DFT results

formula & symmetry & case & functional & r2SCAN-calculated adsorption energy E_ads for H2O [eV] \\
\hline
Ir1 Zn1 & No. 187 & (0001) surface plane, slab: large & r2SCAN meta-GGA & -0.34 \\